Computed values

formula, space group, method, HSE06 energy separation between the Fermi level and the nearest Weyl or Dirac point [eV], "Weyl node separation (nodes closest to EF, HSE06) [Å⁻¹]", minimum HSE06 gap on a sphere enclosing the nearest Weyl or Dirac point [eV], log₁₀ of the HSE06 free-electron density n (cm⁻³) at 300 K
Mg3SnO, Pm-3m, HSE06 with spin-orbit coupling, 0.27, 0.00, 0.043, 20.4